Simulation summary

Formula & Symmetry & Theory & Formation energy [eV atom⁻¹] & lab value \\
\hline
LaGeBi & Cmcm & GGA-PBE & -0.7 & - \\
LiMgPS4 & I-4 & GGA-PBEsol & -0.8 & - \\
rhombohedral dichromium triselenide & - & r2SCAN+rVV10 & -0.8 & Cr2Se3 (phase not stated): formation enthalpy = -268 kJ/mol (derived from transport rate data, chemical transport rates) \\
Na2Ba2Po2O & I4/mmm & r2SCAN+rVV10 & -1.8 & - \\
zirconium triiodide & P6_3/mcm & r2SCAN+D4 & -1.1 & formation enthalpy = -431 kJ/mol (hexagonal) \\
Zn2NCl & P2_1 & r²SCAN & -0.6 & - \\
CaSnSe2 & R-3m & r2SCAN+rVV10 & -1.3 & - \\
Tl2AgCuI4 & I-42m & r2SCAN+rVV10 & -0.5 & - \\
orthorhombic lanthanum tantalate & - & HSE & -3.4 & - \\
Bi2Po2Te & R-3m & optB86b-vdW & -0.1 & - \\
CsAc2CuS4 & Cmcm & r²SCAN & -1.9 & - \\
BaHg2F6 & I4/mmm & r²SCAN & -2.4 & - \\
Tc2AlB2 & P4/mbm & GGA-PBEsol & -0.5 & - \\
AlTeBr3Cl4 & R3m & r2SCAN+D4 & -1.1 & - \\
SrMgSn2O6 & R3 & HSE & -2.2 & - \\
LiBe2(BO3)F2 & Ccc2 & r²SCAN & -3.0 & - \\